Within r2SCAN, interstitial H near the Al₂O₃/GaN(0001) interface (GaN side of interface 2, 5.1 Å in, N face (000-1) against Al₂O₃, bonds to 1 N when q = +1, to 3 Ga when q = -1) (remark: one site in one model; one charge is only metastable; the same calculation in HSE06 missed its lab check) is found to have an energy of the +1/0 transition level relative to the valence-band edge of GaN of 3.21 eV.